Calculated properties

| Compound | System | Functional | Remark | Result |
|---|---|---|---|---|
| wurtzite AlN with 8.33% Mg and 8.33% Zr on the cation sublattice | (0001) film, -2% epitaxial strain, one Al40Mg4Zr4N48 SQS supercell, single-domain state | r2SCAN+rVV10 | not checked against measurements | piezoelectric constant e33 1.48 C/m²; piezoelectric constant e31 -0.77 C/m²; piezoelectric constant e15 -0.49 C/m²; clamped-film piezoelectric coefficient e31,f -1.27 C/m² |
| zinc-blende indium phosphide | Sb_In center, charge 0, atom: Sb with 4 P at 2.65 to 2.70 Å, part of the defect | r2SCAN ΔSCF | such values missed their lab check, which had only other elements; one k-point can split like atoms by about 0.3 eV | Sb 3d core-level binding energy shift relative to substitutional Sb on the In site in charge state +2 -1.76 eV; initial-state contribution to the Sb 3d core-level shift relative to substitutional Sb on the In site in charge state +2 -1.77 eV; final-state screening term in ΔE_B(Sb 3d) relative to Sb_In(q = +2) 0.01 eV |